ZnNi₂AsO₆ [P1] by HSE → computed Eg 2.15 eV
SrBi₂FeO₆ [R3] by HSE → computed Eg 0.47 eV
TiPd5Sn [P4/mmm] by HSE → computed Eg 0.00 eV
Zr₅ZnGe₃ [P6₃/mcm] by r²SCAN → computed Eg 0.00 eV
Cs₄OBr₂ [I4/mmm] by HSE → computed Eg 1.76 eV
CsHg₂Br₅ [P2₁/m] by HSE → computed Eg 2.94 eV
La4GeTe3 [I4/mmm] by r2SCAN+rVV10 → computed Eg 0.00 eV
Sr₂FeSbO₆ [P1̄] by HSE → computed Eg 3.48 eV
CHKN2 [P212121] by HSE → computed Eg 5.34 eV
Co₂Ni₅Pt [Immm] by HSE → computed Eg 0.00 eV
barium hexafluoroantimonate (BaSb₂F₁₂) [P1̄] by GW (G₀W₀@r2SCAN) → computed Eg 9.89 eV
Y₃Au [Pnma] by r²SCAN → computed Eg 0.00 eV